{"compound": "MnFe2Ga3", "space_group": "C2/m", "system": "(101) surface", "method": "r2SCAN meta-GGA", "surface energy [J/m2]": 1.47}
{"compound": "antiperovskite Ti3InC", "space_group": "Pm-3m", "system": "(111) surface", "method": "r2SCAN meta-GGA", "surface energy [J/m2]": 2.42}
{"compound": "YVFe11(112) slab", "space_group": "Imm2", "method": "r2SCAN meta-GGA", "surface energy [J/m2]": 2.28}
{"compound": "Ti6AuGa5(112) slab", "space_group": "Immm", "method": "r2SCAN meta-GGA", "surface energy [J/m2]": 1.77}
{"compound": "Hf2NiAl8(112) slab", "space_group": "P4/mmm", "system": "spin-paired calculation", "method": "r2SCAN meta-GGA", "surface energy [J/m2]": 1.37}
{"compound": "CdGaSbTe(01-15) slab", "space_group": "R3m", "method": "r2SCAN+rVV10", "remark": "may be polar", "surface energy [J/m2]": 0.60}
{"compound": "Fe3Zn5(100) slab", "space_group": "Cmmm", "method": "r2SCAN meta-GGA", "surface energy [J/m2]": 1.70}
{"compound": "FeAsS(010) slab", "space_group": "P21/c", "system": "spin-paired calculation", "method": "r2SCAN meta-GGA", "surface energy [J/m2]": 1.29}
{"compound": "La2MgO4(010) slab", "space_group": "Cmce", "method": "r2SCAN meta-GGA", "surface energy [J/m2]": 1.12}
{"compound": "MgGa2SnN4(102) slab", "space_group": "I-4", "method": "r2SCAN meta-GGA", "surface energy [J/m2]": 1.90}
{"compound": "Sc4AuCd3", "space_group": "P4/mmm", "system": "(110) surface", "method": "r2SCAN meta-GGA", "surface energy [J/m2]": 1.24}
{"compound": "TaCoB2(210) slab", "space_group": "Pnma", "system": "spin-paired calculation", "method": "r2SCAN meta-GGA", "surface energy [J/m2]": 2.88}